Calculated properties

Cs₂NaCrF₆ (space group Fm3̄m, no. 225), neutral missing Cs atom (v_Cs), 40-atom cell | LDA+U | total spin magnetic moment of the cell 11 Bohr magnetons | maximum site-projected spin moment 2.347 Bohr magnetons